First-principles data

At the r²SCAN level, an O atom (bonded to 2 In, 1 Ga and 1 Zn; 3.11 Å from the defect) at an O vacancy holding one H (charge +1; as H on metal; the missing O was bonded to 1 In, 1 Ga and 1 Zn; nearest metals Zn at 1.9 Å, Ga at 2.0 Å, In at 2.2 Å, Ga at 2.6 Å and Ga at 2.9 Å) in am-InGaZnO4 (remark: not checked against measurements; a learned potential made the glass; without the cell's charged background, about 0.2 eV higher per unit of positive charge; with the core hole its sign may differ) shows an initial-state O 1s binding-energy shift (relative to its element's mean in the defect-free film) of 0.08 eV and an initial-state O 1s binding-energy shift (relative to the same atom without the defect) of 0.06 eV.